Mg$_3$Nb$_2$O$_8$(0 1 0) surface (C2/m) by DFT (r2SCAN) → ionization energy 6.6 eV
Ga$_6$O$_3$N$_4$(0 1 0) surface (Imm2) by DFT (r2SCAN) → ionization energy 7.2 eV
selenium dioxide(1 0 1) surface (P4$_1$2$_1$2) by r2SCAN+rVV10 → ionization energy 7.4 eV
BaAgP3 (P212121), (001) surface by DFT (r2SCAN) → ionization energy 4.4 eV
ordered BeSe$_{0.5}$S$_{0.5}$(1 1 2) surface (P$\bar{4}$m2) by DFT (r2SCAN) → ionization energy 6.4 eV
anti-B-sesquioxide-type magnesium nitride(2 0 $\bar{1}$) surface (C2/m) by DFT (r2SCAN) → ionization energy 3.1 eV
calcium tellurite(0 0 1) surface (Pnma) by DFT (r2SCAN) → ionization energy 6.0 eV
TlGa$_2$I$_3$(0 1 3) surface (P2$_1$/m) by r2SCAN+rVV10 → ionization energy 5.5 eV
PbHfO3 (Pbam), (001) surface by DFT (r2SCAN) → ionization energy 5.0 eV
CsK2P (P-3m1), (0001) surface by r2SCAN+rVV10 → ionization energy 1.7 eV
FeAl$_2$N$_3$(1 0 0) surface (I$\bar{4}$m2) by DFT (r2SCAN) → ionization energy 4.7 eV
copper germanium telluride(0 1 0) surface (Pnma) by DFT (r2SCAN) → ionization energy 4.7 eV
SrSn2Sb2 (R-3m), (0001) surface by DFT (r2SCAN) → ionization energy 3.8 eV
AgMgGaSe$_3$(0 1 0) surface (Cm) by DFT (r2SCAN) → ionization energy 5.8 eV
tellurium disulfide(0001) surface (R$\bar{3}$m) by r2SCAN+D4 → ionization energy 6.1 eV
Cu$_2$AuVSe$_4$(0 0 1) surface (P$\bar{4}$2m) by DFT (r2SCAN) → ionization energy 4.7 eV